{"compound": "trigonal As1 S2 Y3", "space_group": "P-3m1, no. 164", "system": "(10-10) facet, 10.2-Å-thick slab", "method": "vdW-DF2", "work function [eV]": 3.17}
{"compound": "cubic Ag1 Bi1 Sr2", "space_group": "Fm-3m, no. 225", "system": "(110) facet, 14.0-Å-thick slab", "method": "r2SCAN", "work function [eV]": 2.95}
{"compound": "hexagonal Co1 Ge1 Mn1", "space_group": "P63/mmc, no. 194", "system": "(10-10) facet, 10.4-Å-thick slab", "method": "r2SCAN", "remark": "doubtful", "work function [eV]": 4.67}
{"compound": "Ni3AuSb8", "space_group": "R-3", "system": "(0001) surface, 10.9 Å film", "method": "r2SCAN", "work function [eV]": 4.50}